First-principles data

PBE0-D4//rev-vdW-DF2 gives solid C8H18Si2 (SMILES C[Si](C)(C)C#C[Si](C)(C)C) (molecular crystal, space group P21/c, 2 formula units per primitive cell) (remark: the same calculation in rev-vdW-DF2 missed its lab check on differences between like compounds; melting and decomposition are ignored; a very soft mode may overstate the entropy and pressure) a log10 of the vapor pressure in Pa (-25 °C) of 1.2, a log10 of the vapor pressure in Pa (25 °C) of 3.7, a log10 of the vapor pressure in Pa (75 °C) of 5.4 and a sublimation temperature at a vapor pressure of 1 Torr of 265 K.
r²SCAN-D4//rev-vdW-DF2 predicts that solid Al2(NHtBu)2Cl4 (molecular crystal, space group P21/c, 2 formula units per primitive cell, hypothetical packing copied from the Ga analogue) (remark: the same calculation in rev-vdW-DF2 missed its lab check on differences between like compounds; melting and decomposition are ignored; this method overstates metal-organics' vapor pressures, on average over tenfold; a very soft mode may overstate the entropy and pressure) has a log10 of the vapor pressure in Pa (25 °C) of -1.0, a log10 of the vapor pressure in Pa (100 °C) of 2.6, a log10 of the vapor pressure in Pa (150 °C) of 4.3, a log10 of the vapor pressure in Pa (200 °C) of 5.6 and a sublimation temperature at a vapor pressure of 1 Torr of 361 K.
r²SCAN-D4//rev-vdW-DF2 predicts that solid Al(C17H32N3)(Me)2 (C17H32N3 has SMILES CCN(CC)C(=NC1CCCCC1)[N-]C1CCCCC1) (C2/c molecular crystal with 2 formula units in the primitive unit cell) (remark: the same calculation in rev-vdW-DF2 missed its lab check on differences between like compounds; melting and decomposition are ignored; this method overstates metal-organics' vapor pressures, on average over tenfold) has a log10 of the vapor pressure in Pa (25 °C) of -3.6, a log10 of the vapor pressure in Pa (150 °C) of 2.7, a log10 of the vapor pressure in Pa (200 °C) of 4.3, a log10 of the vapor pressure in Pa (250 °C) of 5.5 and a sublimation temperature at a vapor pressure of 1 Torr of 407 K.
rev-vdW-DF2 gives solid Al2(OSiMe3)2Cl4 (P21/c molecular crystal with 2 formula units in the primitive unit cell) (remark: this method missed its lab check on differences between like compounds; melting and decomposition are ignored; this method overstates metal-organics' vapor pressures, on average over tenfold; this functional's sublimation energies depend on the pseudopotentials) a log10 of the vapor pressure in Pa (25 °C) of -1.6, a log10 of the vapor pressure in Pa (50 °C) of -0.2, a log10 of the vapor pressure in Pa (100 °C) of 2.2, a log10 of the vapor pressure in Pa (150 °C) of 3.9 and a sublimation temperature at a vapor pressure of 1 Torr of 372 K.
rev-vdW-DF2 predicts that RhF6(s) (molecular crystal, space group Pnma, 4 formula units per primitive cell, hypothetical packing copied from the Ir analogue) (remark: this method missed its lab check on differences between like compounds; melting and decomposition are ignored; this functional's sublimation energies depend on the pseudopotentials) has a log10 of the vapor pressure in Pa (-150 °C) of -1.7, a log10 of the vapor pressure in Pa (-100 °C) of 2.6, a log10 of the vapor pressure in Pa (-50 °C) of 4.9, a log10 of the vapor pressure in Pa (25 °C) of 6.9 and a sublimation temperature at a vapor pressure of 1 Torr of 166 K.
rev-vdW-DF2 gives solid Cu2(C10H17N2)2 (C10H17N2 has SMILES CC1(C)CC2CC(C)(C)[N-]C2=N1) (molecular crystal, space group Pbca, 4 formula units per primitive cell) (remark: this method missed its lab check on differences between like compounds; melting and decomposition are ignored; this method overstates metal-organics' vapor pressures, on average over tenfold; this functional's sublimation energies depend on the pseudopotentials) a log10 of the vapor pressure in Pa (25 °C) of -9.0, a log10 of the vapor pressure in Pa (200 °C) of 0.6, a log10 of the vapor pressure in Pa (250 °C) of 2.1, a log10 of the vapor pressure in Pa (300 °C) of 3.4 and a sublimation temperature at a vapor pressure of 1 Torr of 524 K.
r²SCAN+rVV10//rev-vdW-DF2 gives Hf(C5H5)2Cl2(s) (molecular crystal, space group P-1, Z = 4 in the primitive cell, hypothetical structure based on the Zr analogue) (remark: the same calculation in rev-vdW-DF2 missed its lab check on differences between like compounds; melting and decomposition are ignored) a log10 of the vapor pressure in Pa (25 °C) of -3.5, a log10 of the vapor pressure in Pa (100 °C) of 0.3, a log10 of the vapor pressure in Pa (150 °C) of 2.1, a log10 of the vapor pressure in Pa (200 °C) of 3.5 and a sublimation temperature at a vapor pressure of 1 Torr of 425 K.
rev-vdW-DF2 gives solid Ni(C12H28NP2Te)2 (C12H28NP2Te has SMILES CC(C)P(N=P([Te-])(C(C)C)C(C)C)C(C)C) (molecular solid crystallizing in P-1, primitive cell containing 1 formula unit) (remark: this method missed its lab check on differences between like compounds; melting and decomposition are ignored; this method overstates metal-organics' vapor pressures, on average over tenfold; this functional's sublimation energies depend on the pseudopotentials) a log10 of the vapor pressure in Pa (25 °C) of -13.8, a log10 of the vapor pressure in Pa (225 °C) of 0.1, a log10 of the vapor pressure in Pa (275 °C) of 1.9, a log10 of the vapor pressure in Pa (325 °C) of 3.5 and a sublimation temperature at a vapor pressure of 1 Torr of 554 K.